Calculations on a L12 YbIn3(111) slab (7.9 Å thick film) with MVS yield a work function Φ of 3.73 eV. With EV93, we obtain for the (110) surface of ZrTi2Nb6 (C2/m) (8.3 Å film) a work function Φ of 3.29 eV. With r2SCAN meta-GGA, we obtain for a thin film exposing the (110) face of Y3ZnGa2 (about 10 Å thick, with tin in place of the outermost gallium) a work function Φ of 3.93 eV. With r2SCAN+SOC, we obtain for the (110) surface of TiTa2 (I4/mmm) (11.6 Å film) a work function Φ of 4.74 eV. Calculations on the (11-20) surface of TiTa2WN4 (P3m1) (7.2 Å film) with HSE06 hybrid DFT yield a work function Φ of 4.51 eV. Calculations on the (10-10) surface of WTi2O6 (P-31m) (12.9 Å film) with HSEsol (remark: doubtful: this k-mesh is coarse for a metal) yield a work function Φ of 3.19 eV. With HSEsol, we obtain for a (001) film of TaNb11 (about 15 Å thick) a work function Φ of 3.61 eV. Calculations on a trigonal In2CuAu3Sn3(11-20) slab (P3m1) (4.6 Å thick film) with DFT (PBEsol) yield a work function Φ of 4.36 eV. With HSE06 hybrid DFT, we obtain for a monoclinic PdNi2Ge2(010) slab (Pm) (12.9 Å thick film) a work function Φ of 4.70 eV. Calculations on a monoclinic In5S7(110) slab (C2/m) (3.6 Å thick film) with r2SCAN meta-GGA yield a work function Φ of 5.00 eV. Calculations on a (001) film of InSn2 (about 7 Å thick, with Pb for the outermost Sn) with r2SCAN meta-GGA yield a work function Φ of 3.56 eV. Calculations on a sheet of ZrTaSnSe6 (Cm) (2 layers) with TM (remark: doubtful) yield a work function Φ of 5.29 eV. With HISS, we obtain for a trigonal SrCa3Cu4(11-20) slab (P3m1) (8.3 Å thick film) a work function Φ of 2.95 eV. Calculations on a rhombohedral Hf2ZnC(11-20) slab (R-3m) (8.1 Å thick film) with r2SCAN meta-GGA yield a work function Φ of 3.27 eV. Calculations on a cubic AuAgSb(110) slab (F-43m) (13.6 Å thick film) with DFT (PBEsol) yield a work function Φ of 4.70 eV. Calculations on a monoclinic OsBiSe(010) slab (P21/c) (9.6 Å thick film) with TPSS yield a work function Φ of 4.40 eV. Calculations on a monoclinic NbW4(110) slab (C2/m) (12.7 Å thick film) with r2SCAN meta-GGA yield a work function Φ of 4.46 eV. Calculations on a tetragonal Sc5RuAu4(101) slab (P4/mmm) (12.9 Å thick film) with r2SCAN meta-GGA yield a work function Φ of 3.60 eV. With PBEsol+SOC, we obtain for iodine on the selenium site (I_Se) (site 3 of 3) in a sheet of VPtSe3Te (16.7% I-doped) a work function Φ of 4.77 eV. With r2SCAN meta-GGA, we obtain for the (101) surface of TiNb4Ge3 (I4/mcm) (6.7 Å film) a work function Φ of 3.94 eV. Calculations on a thin film exposing the (100) face of SrCuZnGe2 (≈9-Å-thick layer, indices in the ordered crystal's lattice basis) with HSE06 hybrid DFT yield a work function Φ of 3.83 eV. Calculations on a (110) film of MgSc3Pd2 (about 12 Å thick) with r2SCAN meta-GGA yield a work function Φ of 3.69 eV. With HSE06+D3(BJ), we obtain for a sheet of ZrMoS2Te2 (Cm) (2 layers) (remark: doubtful) a work function Φ of 6.02 eV. With r2SCAN meta-GGA, we obtain for a tetragonal Hf5C4N(001) slab (I4/m) (9.2 Å thick film) a work function Φ of 3.45 eV.